Calculated properties

formula; case; functional; remark; result
bare Cu(111); "reaction Ru(EtCp)2 → Ru(EtCp)* + EtCp* (Ru(EtCp)2 = bis(ethylcyclopentadienyl)ruthenium) at a full inhibitor layer of (dimethylamino)dimethyl(octyl)silane (bound by SiMe2(nOct)(NMe2) → SiC12H28N* + ½ H2; 1.3 per nm²), 1.48 nm² cell"; optB88-vdW//r²SCAN+rVV10; "not checked against measurements; a surface atom is drawn up, over an unknown barrier; from a constrained structure, not a true saddle"; "energy of the transition state with respect to the separated reactants 2.49 eV; energy barrier with respect to the adsorbed state 3.46 eV"
pristine Ru(0001); "reaction HfCl4 → HfCl3* + Cl* at a full inhibitor layer of CF3C2H4SH (bound by CF3C2H4SH → C3H4SF3* + ½ H2; 5.7 per nm²), less one molecule per cell,, 1.57 nm² cell"; rev-vdW-DF2//r²SCAN+rVV10; "not checked against measurements; the inhibitors move aside, over an unknown barrier; the reference layer relaxed to a lower form"; energy change of reaction from isolated reactants to adsorbed products -0.37 eV
a-SiO2 with a surface OH coverage of 4.1 per nm²; "reaction [C6H5O3P]H* + Ru(EtCp)2 → [C6H5O3P]Ru(EtCp)* + EtCpH (Ru(EtCp)2 = bis(ethylcyclopentadienyl)ruthenium) at a full inhibitor layer of phenylphosphonic acid (bound by PhPO3H2 + OH* → PC6H6O3* + H2O; 3.4 per nm²), 1.45 nm² cell"; rev-vdW-DF2//r²SCAN+rVV10; "not checked against measurements; one patch of a glass that a learned potential made; the slab has a lower form"; "energy change of reaction from isolated reactants to adsorbed products 0.58 eV; overall reaction energy, separated reactants to separated products 1.38 eV"
pristine W(110); "reaction Zr(NMe2)4 → C8H23N4Zr* + H* (by C-H scission; Zr(NMe2)4 = tetrakis(dimethylamido)zirconium) at a full inhibitor layer of aniline (bound by aniline → C6H6N* + ½ H2; 2.7 per nm²), less one molecule per cell,, 1.48 nm² cell, gas at 10 Pa"; transition-state theory on r²SCAN+rVV10; "not checked against measurements; with estimated vibrations"; "lg(k_rev/s⁻¹), T = 250 °C 0.4; log10 of the reaction probability at 250 °C -6.2"
aminated m-HfO2(001) with 3.8 bridging NH2/nm² and 3.8 bridging OH/nm²; "reaction C4H9S* + H* → BuSH at a full inhibitor layer of butanethiol (bound by BuSH + NH2* → C4H9S* + NH3; 3.8 per nm²), 1.06 nm² cell"; rev-vdW-DF2//r²SCAN+rVV10; "r2SCAN+rVV10 missed its lab check on layers' densities and losses; a lower path may exist; the slab has a lower form"; activation energy (E_act) 0.97 eV
pristine amorphous Al2O3; "bis(ethylcyclopentadienyl)ruthenium adsorbed on a full inhibitor layer of aniline (bound by aniline → C6H6N* + H*; 2.7 per nm²), 1.11 nm² cell"; r²SCAN+rVV10; "not checked against measurements; one patch of a glass that a learned potential made"; adsorption energy of the intact molecule, negative when bound -1.31 eV
OH-terminated disordered RuO2 layer on Ru(0001) at 3.8 OH/nm², modelling native ruthenium oxide; reaction Ru(chd)(CO)3 → Ru(chd)(CO)2* + CO (Ru(chd)(CO)3 = tricarbonyl(1,3-cyclohexadiene)ruthenium), 1.57 nm² cell; RPBE//r²SCAN+rVV10; "r2SCAN+rVV10 missed its lab check on barriers; a lower, reacted state exists; a structure isn't fully relaxed; its electronic state is in doubt; one patch of a glass that a learned potential made; other bonds change too"; energy barrier with respect to the adsorbed state 1.06 eV
bare NiAl(110); reaction Ru(EtCp)2 → Ru(EtCp)* + EtCp* (Ru(EtCp)2 = bis(ethylcyclopentadienyl)ruthenium), 0.92 nm² cell; r²SCAN+rVV10; not checked against measurements; ΔEr for forming the adsorbed products from the non-interacting reactants, with the surface annealed -0.51 eV